Computed values

Q: What does r2SCAN give for the point defect Zr_Ga in Ga2Te5 (I4/m) (substituted fraction x = 1/8)?
A: The a is 8.168 Å, the c is 6.941 Å, the average nearest-neighbor distance at the 4-coordinate dopant site is 2.789 Å and the change in average atomic volume is 0.963 %.

Q: What does r2SCAN give for TiMo2Al (F-43m)?
A: The a is 6.284 Å.